1. solid Os(acac)3, molecular crystal, space group P21/c, 4 formula units per primitive cell, hypothetical packing copied from the Ru analogue, an ordered model of a disordered crystal: rev-vdW-DF2 mean Os–O bond distance 2.013 angstrom, shortest O···H contact between neighbouring molecules 2.29 angstrom, shortest C···H contact between neighbouring molecules 2.76 angstrom, shortest H···H contact between neighboring molecules 2.22 angstrom, shortest Os···C contact between neighbouring molecules 4.34 angstrom